We ran PBE on PbTiO3 (Pm-3m) (in the PbZrO3 lattice) and found that its Hill shear modulus is 49.66 GPa, its Hill-averaged Young's modulus is 122.5 GPa, its c11 is 113.1 GPa, its c12 is 58.14 GPa and its c44 is 73.75 GPa. In the lab, unstrained PbTiO3 (P4mm) shows a Young's modulus of 81 GPa (298 K). In the lab, unstrained PbTiO3 (cubic paraelectric, Pm-3m) shows a C11 of 234 GPa (783 K) and a C44 of 62 GPa (783 K). We ran PBE on InGa2AlO6 (R3) and found that its E_f is -2.02 eV per atom. We ran r2SCAN+D3(BJ) on WMoSe2Te2 (P3m1) and found that its theoretical direct band gap is 1.191 eV. We ran r2SCAN on HgCdSeTe (P2221) and found that its density is 6.686 g/cc and its mean NN distance is 2.719 Å. We ran LDA on SbNbAs2F2 (P-6m2) (remark: doubtful: it includes the strain energy of another functional's geometry) and found that its E_f is -0.88 eV per atom. When Ge6SiC5 (Cm) (under an applied pressure of 12 GPa) is calculated with LDA, the density of states N(E) averaged over approximately E_F ± 0.4 eV is 0.181 states/eV per atom. When Al4Se3S (Cm) (on the lattice of Ga4Se3S) is calculated with rev-vdW-DF2 (remark: doubtful), the average electron effective mass is 0.41 m_e. We ran PBEsol on Pb2SSe (Imma) and found that its E_f is -0.54 eV per atom. We ran r2SCAN on KH2N (P42/ncm) (remark: doubtful) and found that its m_h* (harmonic average over directions) is 4.810 m_e. We ran r2SCAN on CaMnSe2 (I41/amd) and found that its magnetization M is 0.00 μB per atom. We ran LDA on OsRh3B8 (Amm2) (-1.6% biaxial strain in the (001) plane) and found that its unit cell dimension a is 4.538 Å, its lattice constant b is 5.701 Å, its c is 8.040 Å, its density is 9.348 g/cc, its mean NN distance is 1.879 Å and its minimum distance from Os to its nearest neighbors is 2.133 Å. When Sc2GaAl2Sb5 (Cc) is calculated with PBEsol, the E_f is -0.19 eV per atom. When MgSn2CdS4 (Cmmm) (under an applied pressure of 8 GPa) is calculated with PBE, the density of states N(E) averaged over approximately E_F ± 0.2 eV is 0.160 states/eV per atom. We ran WC on Cs2SnBr3I3 (R3m) and found that its theoretical direct band gap is 0.603 eV. As measured, Cs2SnBr3I3 (cubic, Fm-3m) has a band gap of 1.43 eV. When CdZnSe2 (P3m1) is calculated with PET-OMat-S+D3(BJ) (machine-learned potential), the Hill shear modulus is 18.55 GPa, the Hill-averaged Young's modulus is 49.99 GPa, the c11 is 77.25 GPa, the c12 is 42.82 GPa, the c13 is 37.95 GPa and the c33 is 101.2 GPa. We ran r2SCAN+rVV10 on Mn2IrCu (C2/m) and found that its density of states N(E) averaged over approximately E_F ± 0.4 eV is 0.686 states/eV per atom and its largest single-site spin moment (m_max) is 3.425 μ_B. We ran PET-OMat-S (machine-learned potential) on Mg2CdZn3O6 (R3) (+2.4% axial strain along [0001] at fixed cross-section) and found that its lowest q = 0 optical phonon frequency ν_opt (minus sign if imaginary) is 85.35 cm-1. When sellaite (MgF2) (+1% isotropic strain within the (001) plane) is calculated with r2SCAN, the theoretical energy band gap is 7.97 eV. Measurements on unstrained MgF2 (P42/mnm) find a band gap of 12.2 eV. We ran r2SCAN on naumannite (Ag2Se) (+0.75% isotropic strain within the (001) plane) and found that its strain energy E_s is 0.391 meV/atom and its mean in-plane normal stress in the tension-positive convention is 0.419 GPa. We ran optB88-vdW on WSi3C4 (P3m1) and found that its density of states N(E) averaged over approximately E_F ± 0.2 eV is 0.293 states/eV per atom. We ran LAK on Fe2Mo (P63/mmc) and found that its magnetization M is 1.79 μB per atom. We ran PBE on ScTaO4 (P-4m2) (at 5 GPa) and found that its m_h* (harmonic average over directions) is 1.131 m_e. We ran PBEsol on pyrochlore La2Zr2O7 (-1% uniaxial deformation along [110]) and found that its density is 6.167 g/cc, its mean NN distance is 2.154 Å, its minimum distance from O to its nearest neighbors is 2.085 Å, its distance from O to its farthest first-shell neighbor is 2.326 Å and its average strain perpendicular to the loading direction is 0.276 %. In experiments on unstrained La2Zr2O7 (pyrochlore, Fd-3m), the density is 6.0941 g/cm³ (ceramic, theoretical density from XRD cell, X-ray lattice parameter). We ran MACE-MPA-0 (machine-learned potential) on ScSbO3 (R-3) (remark: doubtful: it relaxed to a cell whose proportions differ from the given one's by over 8%) and found that its c44 is 21.61 GPa, its Poisson's ratio (Voigt–Reuss–Hill average) is 0.291, its isotropic aggregate V_P is 4.420 km s⁻¹, its transverse wave speed c_T in a polycrystalline solid is 2.398 km s⁻¹ and its elastic Debye temperature θ_D is 321.1 K.